{"formula": "Ag₃AsO₄ (silver orthoarsenate)", "sg": "P4̄3n, No. 218", "case": "positive charge carriers (holes)", "xc": "r2SCAN + SOC", "remark": "The undoped crystal's own electrons and holes change the coefficient by 10 μV/K or more up to 10²⁰ per cm³ at 300 K, up to 10²⁰ at 600 K and up to 10²¹ at 900 K, and the second set's often at heavier doping and lower temperature too. Those values, of which some even have their sign reversed, hang on the gap, and on giving electrons and holes the same relaxation time. r2SCAN usually makes a gap too narrow. HSE06 gives these bands a gap of 1.23 eV", "Seebeck coefficient S at T = 600 K and doping concentration 1e+18 cm⁻³ [μV/K]": -81, "Seebeck coefficient S at T = 600 K and doping concentration 1e+19 cm⁻³ [μV/K]": -68, "Seebeck coefficient S at T = 600 K and doping concentration 1e+20 cm⁻³ [μV/K]": 91, "Seebeck coefficient S at T = 600 K and doping concentration 1e+21 cm⁻³ [μV/K]": 161}
{"formula": "BaAg₂SnSe₂S₂", "sg": "C2, No. 5", "case": "conduction-band electrons", "xc": "r2SCAN + SOC", "remark": "The undoped crystal's own electrons and holes change the coefficient by 10 μV/K or more up to 10¹⁸ per cm³ at 900 K, and the second set's often at heavier doping and lower temperature too. Those values hang on the gap, and on giving electrons and holes the same relaxation time. r2SCAN usually makes a gap too narrow. HSE06 gives these bands a gap of 1.10 eV", "Seebeck coefficient S at T = 600 K and doping concentration 1e+18 cm⁻³ [μV/K]": -431, "Seebeck coefficient S at T = 600 K and doping concentration 1e+19 cm⁻³ [μV/K]": -242, "Seebeck coefficient S at T = 600 K and doping concentration 1e+20 cm⁻³ [μV/K]": -93, "Seebeck coefficient S at T = 600 K and doping concentration 1e+21 cm⁻³ [μV/K]": -60}
{"formula": "CaTiWO₆", "sg": "P3̄1c, No. 163", "case": "positive charge carriers (holes)", "xc": "HSE06 + SOC", "Seebeck coefficient S at T = 600 K and doping concentration 1e+18 cm⁻³ [μV/K]": 810, "Seebeck coefficient S at T = 600 K and doping concentration 1e+19 cm⁻³ [μV/K]": 612, "Seebeck coefficient S at T = 600 K and doping concentration 1e+20 cm⁻³ [μV/K]": 414, "Seebeck coefficient S at T = 600 K and doping concentration 1e+21 cm⁻³ [μV/K]": 219}
{"formula": "BaCuSi2P3", "sg": "P21/m", "case": "holes", "xc": "HSE06 + SOC", "Seebeck coefficient S at T = 600 K and doping concentration 1e+18 cm⁻³ [μV/K]": 564, "Seebeck coefficient S at T = 600 K and doping concentration 1e+19 cm⁻³ [μV/K]": 368, "Seebeck coefficient S at T = 600 K and doping concentration 1e+20 cm⁻³ [μV/K]": 187, "Seebeck coefficient S at T = 600 K and doping concentration 1e+21 cm⁻³ [μV/K]": 51}
{"formula": "α-trizinc bis(orthophosphate)", "sg": "C2/c, No. 15", "case": "positive charge carriers (holes)", "xc": "HSE06 + SOC", "Seebeck coefficient S at T = 600 K and doping concentration 1e+18 cm⁻³ [μV/K]": 765, "Seebeck coefficient S at T = 600 K and doping concentration 1e+19 cm⁻³ [μV/K]": 567, "Seebeck coefficient S at T = 600 K and doping concentration 1e+20 cm⁻³ [μV/K]": 369, "Seebeck coefficient S at T = 600 K and doping concentration 1e+21 cm⁻³ [μV/K]": 181}
{"formula": "CaSn(BO₃)₂", "sg": "R3̄, No. 148", "case": "positive charge carriers (holes)", "xc": "r2SCAN + SOC", "Seebeck coefficient S at T = 600 K and doping concentration 1e+18 cm⁻³ [μV/K]": 838, "Seebeck coefficient S at T = 600 K and doping concentration 1e+19 cm⁻³ [μV/K]": 640, "Seebeck coefficient S at T = 600 K and doping concentration 1e+20 cm⁻³ [μV/K]": 441, "Seebeck coefficient S at T = 600 K and doping concentration 1e+21 cm⁻³ [μV/K]": 245}
{"formula": "cubic strontium stannate", "case": "conduction-band electrons", "xc": "HSE06 + SOC", "Seebeck coefficient S at T = 600 K and doping concentration 1e+18 cm⁻³ [μV/K]": -395, "Seebeck coefficient S at T = 600 K and doping concentration 1e+19 cm⁻³ [μV/K]": -206, "Seebeck coefficient S at T = 600 K and doping concentration 1e+20 cm⁻³ [μV/K]": -65}
{"formula": "ordered Hg₀.₅Cd₀.₅O", "sg": "C2/m, No. 12", "case": "conduction-band electrons", "xc": "HSE06 + SOC", "Seebeck coefficient S at T = 600 K and doping concentration 1e+18 cm⁻³ [μV/K]": -463, "Seebeck coefficient S at T = 600 K and doping concentration 1e+19 cm⁻³ [μV/K]": -269, "Seebeck coefficient S at T = 600 K and doping concentration 1e+20 cm⁻³ [μV/K]": -103}
{"formula": "SrTiN₂", "sg": "P4/nmm, No. 129", "case": "positive charge carriers (holes)", "xc": "r2SCAN + SOC", "remark": "The undoped crystal's own electrons and holes change the coefficient by 10 μV/K or more up to 10¹⁸ per cm³ at 900 K, and the second set's often at heavier doping and lower temperature too. Those values hang on the gap, and on giving electrons and holes the same relaxation time. r2SCAN usually makes a gap too narrow. HSE06 gives these bands a gap of 1.94 eV", "Seebeck coefficient S at T = 600 K and doping concentration 1e+18 cm⁻³ [μV/K]": 716, "Seebeck coefficient S at T = 600 K and doping concentration 1e+19 cm⁻³ [μV/K]": 518, "Seebeck coefficient S at T = 600 K and doping concentration 1e+20 cm⁻³ [μV/K]": 324, "Seebeck coefficient S at T = 600 K and doping concentration 1e+21 cm⁻³ [μV/K]": 148}
{"formula": "Ba₃Al₄O₉", "sg": "P1̄, No. 2", "case": "conduction-band electrons", "xc": "r2SCAN + SOC", "Seebeck coefficient S at T = 600 K and doping concentration 1e+18 cm⁻³ [μV/K]": -484, "Seebeck coefficient S at T = 600 K and doping concentration 1e+19 cm⁻³ [μV/K]": -288, "Seebeck coefficient S at T = 600 K and doping concentration 1e+20 cm⁻³ [μV/K]": -117}
{"formula": "TmP₅ (thulium pentaphosphide)", "sg": "P2₁/m, No. 11", "case": "positive charge carriers (holes)", "xc": "r2SCAN + SOC", "remark": "The undoped crystal's own electrons and holes change the coefficient by 10 μV/K or more up to 10¹⁹ per cm³ at 600 K and up to 10²⁰ at 900 K, and the second set's often at heavier doping and lower temperature too. Those values, of which some even have their sign reversed, hang on the gap, and on giving electrons and holes the same relaxation time. r2SCAN usually makes a gap too narrow. In the DFT code and without spin-orbit coupling, HSE06 gives these bands a gap of 0.69 eV", "Seebeck coefficient S at T = 600 K and doping concentration 1e+18 cm⁻³ [μV/K]": -17, "Seebeck coefficient S at T = 600 K and doping concentration 1e+19 cm⁻³ [μV/K]": 307, "Seebeck coefficient S at T = 600 K and doping concentration 1e+20 cm⁻³ [μV/K]": 189, "Seebeck coefficient S at T = 600 K and doping concentration 1e+21 cm⁻³ [μV/K]": 92}
{"formula": "AgCuZnSnTe₄", "sg": "I4̄, No. 82", "case": "positive charge carriers (holes)", "xc": "HSE06 + SOC", "Seebeck coefficient S at T = 600 K and doping concentration 1e+18 cm⁻³ [μV/K]": -18, "Seebeck coefficient S at T = 600 K and doping concentration 1e+19 cm⁻³ [μV/K]": 285, "Seebeck coefficient S at T = 600 K and doping concentration 1e+20 cm⁻³ [μV/K]": 153, "Seebeck coefficient S at T = 600 K and doping concentration 1e+21 cm⁻³ [μV/K]": 56}
{"formula": "Hg₂TeO₃ (mercury(I) tellurite)", "sg": "Pma2, No. 28", "case": "positive charge carriers (holes)", "xc": "r2SCAN + SOC", "Seebeck coefficient S at T = 600 K and doping concentration 1e+18 cm⁻³ [μV/K]": 592, "Seebeck coefficient S at T = 600 K and doping concentration 1e+19 cm⁻³ [μV/K]": 394, "Seebeck coefficient S at T = 600 K and doping concentration 1e+20 cm⁻³ [μV/K]": 204, "Seebeck coefficient S at T = 600 K and doping concentration 1e+21 cm⁻³ [μV/K]": 60}
{"formula": "luzonite-type In₀.₂₅Ga₀.₇₅As", "case": "conduction-band electrons", "xc": "r2SCAN + SOC", "remark": "The undoped crystal's own electrons and holes change the coefficient by 10 μV/K or more up to 10¹⁸ per cm³ at 900 K, and the second set's often at heavier doping and lower temperature too. Those values hang on the gap, and on giving electrons and holes the same relaxation time. r2SCAN usually makes a gap too narrow. HSE06 gives these bands a gap of 0.89 eV", "Seebeck coefficient S at T = 600 K and doping concentration 1e+18 cm⁻³ [μV/K]": -206, "Seebeck coefficient S at T = 600 K and doping concentration 1e+19 cm⁻³ [μV/K]": -82}
{"formula": "Ag₃SnP₇", "sg": "P2₁/m, No. 11", "case": "conduction-band electrons", "xc": "r2SCAN + SOC", "remark": "The undoped crystal's own electrons and holes change the coefficient by 10 μV/K or more up to 10¹⁹ per cm³ at 900 K, and the second set's often at heavier doping and lower temperature too. Those values hang on the gap, and on giving electrons and holes the same relaxation time. r2SCAN usually makes a gap too narrow. HSE06 gives these bands a gap of 1.09 eV", "Seebeck coefficient S at T = 600 K and doping concentration 1e+18 cm⁻³ [μV/K]": -567, "Seebeck coefficient S at T = 600 K and doping concentration 1e+19 cm⁻³ [μV/K]": -380, "Seebeck coefficient S at T = 600 K and doping concentration 1e+20 cm⁻³ [μV/K]": -198, "Seebeck coefficient S at T = 600 K and doping concentration 1e+21 cm⁻³ [μV/K]": -66}
{"formula": "CaAg₂Te₂", "sg": "P3̄m1, No. 164", "case": "positive charge carriers (holes)", "xc": "r2SCAN + SOC", "Seebeck coefficient S at T = 600 K and doping concentration 1e+18 cm⁻³ [μV/K]": 531, "Seebeck coefficient S at T = 600 K and doping concentration 1e+19 cm⁻³ [μV/K]": 340, "Seebeck coefficient S at T = 600 K and doping concentration 1e+20 cm⁻³ [μV/K]": 188, "Seebeck coefficient S at T = 600 K and doping concentration 1e+21 cm⁻³ [μV/K]": 62}